When the (101) surface of Hf2IrAl3 in Ama2 is calculated with DFT-r2SCAN, the E_surf is 2.13 J m⁻².
When the (100) face of orthorhombic ReVN4H4 in Pmma, #51 is calculated with r²SCAN+rVV10, the E_surf is 0.23 J m⁻².
When the (110) face of tetragonal lead iron tantalate (Pb2FeTaO6) in I4mm, #107 is calculated with DFT-r2SCAN, the E_surf is 0.84 J m⁻².
We ran DFT-r2SCAN on the (110) face of cubic GaTi3C in Pm-3m, #221 and found that its E_surf is 2.41 J m⁻².
We ran r²SCAN+rVV10 on the (102) face of tetragonal Ga2AuNaTe4 in I-4, #82 and found that its E_surf is 0.34 J m⁻².
When the (111) surface of Ru2InGa4Al in Pnnm is calculated with DFT-r2SCAN (remark: may be polar), the E_surf is 1.29 J m⁻².
When the (10-14) face of hexagonal Sc4SiB4S in P-6m2, #187 is calculated with DFT-r2SCAN, the E_surf is 1.56 J m⁻².
When the (110) surface of MgAg2Sn in Fm-3m is calculated with DFT-r2SCAN, the E_surf is 0.45 J m⁻².
We ran DFT-r2SCAN on the (0001) face of trigonal ZnCuLaAs2 in P3m1, #156 (remark: may be polar) and found that its E_surf is 0.64 J m⁻².
We ran DFT-r2SCAN on the (100) face of cubic Y4C3 in I-43d, #220 (remark: may be polar) and found that its E_surf is 1.62 J m⁻².
When the (012) face of monoclinic AlCuSi2As4 in Pc, #7 is calculated with DFT-r2SCAN, the E_surf is 0.74 J m⁻².
When the (111) face of half-Heusler IrTaGe is calculated with DFT-r2SCAN (remark: may be polar), the E_surf is 2.25 J m⁻².